Calculated properties

According to r2SCAN+rVV10, the reaction [C4H12NSi]* + CoCp(CO)2 → [C4H12NSi]Co(C5H5)(CO)* + CO (CoCp(CO)2 = dicarbonyl(cyclopentadienyl)cobalt) at a full inhibitor layer of bis(dimethylamino)dimethylsilane (bound by SiMe2(NMe2)2 + H* → SiC4H12N* + C2H7N; 2.1 per nm²) on amorphous SiO2 with 4.1 OH/nm² (1.45 nm² cell) (remark: one patch of a glass that a learned potential made; the slab has a lower form) has a reacting Co-N distance at the transition state of 2.12 Å and a reacting Co-C distance at the transition state of 2.31 Å.